Simulation summary

SnHfO3 in R3m by LDA => static ε<sub>r</sub> 24.0
InAl3P3As in Pmm2, -0.75% biaxial strain in the (001) plane by PBEsol => static ε<sub>r</sub> 11.5